Computed values

regular Si–Si bond near the Si(001)/SiO2 interface (0.2 Å into the amorphous SiO2 from interface 2, total charge 0, reaction: Si-Si + H2 → Si-H + H-Si) was studied in DFT-r2SCAN (remark: one path at one site in one model; not checked against measurements), where its reaction energy equals 0.27 eV. an N dangling bond (backed by two Si) near the interface of Si3N4 on the polar faces of GaN (1.8 Å into the amorphous Si3N4 from interface 2, the N face, (000-1), of GaN against Si3N4, total charge +1, reaction: among the atoms of N-H + H on an anion, a step that breaks N-H, N-Si and N-H and forms N-H, N-Si and N-H) was studied in DFT-r2SCAN (remark: one path at one site in one model; not checked against measurements), where its reaction energy equals -0.99 eV.